Simulation summary

When a Zn atom (bonded to 3 O; 3.87 Å from the defect) at interstitial H (charge -1; as H on metal; nearest metals Zn at 1.6 Å, Zn at 1.8 Å, Zn at 3.3 Å, Ga at 3.4 Å and Ga at 3.7 Å) in amorphous InGaZnO4 of low density (5.24 g/cm³) is calculated with HSE06 on r²SCAN geometries (remark: such values missed their lab check; a learned potential made the glass; usually not the lowest form at this charge), the quadrupole coupling C_Q of ⁶⁷Zn is 47.9 MHz.